| Formula | Space group | experiment | Theory | Result |
|---|---|---|---|---|
| gallium(III) oxide | P-3m1, no. 164 | Ga2O3 (β, C2/m): electron mass = 0.28 m_e | DFT (PBEsol) | effective mass of electrons 0.26 m₀ |
| SnCSi<sub>2</sub>O<sub>8</sub> | P3m1, no. 156 | - | MACE-MPA-0+D3(BJ) (machine-learned potential) | lowest optical-branch frequency at the BZ center (negative for an imaginary mode) -229.3 cm^-1 |